Computed values

Crystal  Symmetry  Method  Result
monoclinic Ag<sub>3</sub>AuZn<sub>2</sub>  C2/m  DFT (r2SCAN)  E<sub>f</sub> -0.1 eV per atom
TaMnRu2  Fm-3m  DFT (r2SCAN)  R(450 nm) 57 %; R(550 nm) 55 %; R(633 nm) 54 %; R(650 nm) 54 %
trigonal K<sub>3</sub>NaMo<sub>2</sub>O<sub>8</sub>  P-3m1  DFT (r2SCAN)  E<sub>f</sub> -2.3 eV per atom
monoclinic Li<sub>4</sub>MnIrO<sub>6</sub>  C2  r2SCAN+U  electron density-of-states effective mass 6.3 mₑ; CB effective density of states at 300 K 3.9e+20 cm⁻³; CB1–CB2 separation within the CBM spin channel 0.93 eV; m<sub>h</sub> 3.4 mₑ; valence band DOS mass 3.1 mₑ; valence band effective density of states N<sub>v</sub> at 300 K 1.4e+20 cm⁻³
monoclinic Mn<sub>3</sub>Pt<sub>7</sub>  C2/m  DFT (r2SCAN)  elastic constant C<sub>46</sub> -2.7 GPa
Cu2AlTeSe2  Cmc21  DFT (r2SCAN)  color coordinate L* 46; CIELAB a* 2; colour coordinate b* -14; CIE 1976 a,b chroma 14
Au14ZnGa  Cmmm  DFT (r2SCAN)  average Bader volume per Au atom 17.9 Å3; average Bader volume per Zn atom 11.5 Å3; average Bader volume per Ga atom 12.6 Å3
monoclinic Mg<sub>2</sub>Cu<sub>2</sub>Ge  C2/c  DFT (r2SCAN)  R(450 nm) 58 %; R(550 nm) 57 %; R(633 nm) 57 %; R(650 nm) 58 %
trigonal LiSr<sub>3</sub>In<sub>2</sub>  P-3m1  DFT (r2SCAN)  average Bader volume per Li atom 5.4 Å3; average Bader volume per Sr atom 24.1 Å3; average Bader volume per In atom 63.8 Å3
Y2Pd3GaGe4  P-4m2  DFT (r2SCAN)  average Bader volume per Y atom 15.9 Å3; average Bader volume per Pd atom 20.6 Å3; average Bader volume per Ga atom 15.4 Å3; average Bader volume per Ge atom 18.5 Å3
orthorhombic GeAs<sub>2</sub>Te<sub>4</sub>  Pnma  r2SCAN+rVV10 shifted to the HSE06 gap  refractive index in the long-wavelength limit 5.49; high-frequency relative permittivity 30.1; refractive index n (λ = 589 nm) 4.97; optical birefringence (λ → ∞) 1.772; birefringence value (Δn) at λ = 589 nm 0.994; lowest photon energy with direct absorption coefficient α<sub>dir</sub> ≥ 1 μm⁻¹ 1.03 eV
orthorhombic CaMg<sub>10</sub>Ag<sub>2</sub>  Fmmm  DFT (r2SCAN)  elastic constant C<sub>11</sub> 82.5 GPa; elastic constant C<sub>12</sub> 23.1 GPa; elastic constant C<sub>13</sub> 24.9 GPa; elastic constant C<sub>22</sub> 65.0 GPa; elastic constant C<sub>23</sub> 38.8 GPa; elastic constant C<sub>33</sub> 67.9 GPa